We ran r2SCAN+rVV10 on the reaction O-[C3H9Si]* + Hf(NMe2)4 → O-Hf(NMe2)3* + [C3H9Si]NMe2 (Hf(NMe2)4 = tetrakis(dimethylamido)hafnium) at a full inhibitor layer of (dimethylamino)trimethylsilane (bound by SiMe3(NMe2) + H* → SiC3H9* + C2H7N; 2.7 per nm²) on amorphous Al2O3 with 7.2 OH per nm² (1.11 nm² cell) (remark: not checked against measurements; one patch of a glass that a learned potential made; the slab has a lower form) and found that its ΔE, separated reactants → adsorbed products is 0.06 eV and its ΔE, separated reactants → separated products is -0.21 eV.